First-principles data

Si: silicon with 3 O added and 1 Si removed, structure cfc1ac; PBEsol; energy from the start: -0.35 eV
SiO2: α-quartz with 2 H added, structure e60bbc; PBEsol; energy from the start: -0.89 eV
MgO: MgO with 1 B, 1 C and 1 H added, and 1 O removed, in charge state +2, structure 7baf54; PBEsol; energy from the start: -0.06 eV
SiC: 4H-SiC with 2 Cl and 1 H added, in charge state +2, structure 14fd42; PBEsol; energy from the start: 0.16 eV
MoS2: monolayer MoS2 with 1 Mo and 3 Si added, structure c4dd64; PBEsol; energy from the start: -2.68 eV
HfO2: polar orthorhombic HfO2 with 1 O and 2 Ti added, and 2 Hf removed, in charge state −2, structure ad92e3; PBEsol; energy from the start: -0.14 eV
Al2O3: α-Al2O3 with 1 N added and 3 O removed, in charge state +1, structure 20fed7; PBEsol; energy from the start: -0.32 eV
C: diamond with 4 H added, in charge state −1, structure dd8465; r²SCAN; energy from the start: -1.77 eV